| Compound | Symmetry | Method | Average distance d$_{avg}$ from Cd to the 3 nearest atoms [Å] |
|---|---|---|---|
| Ba$_4$ZnCd$_3$Sn$_4$ | Imm2 | r²SCAN | 2.842 |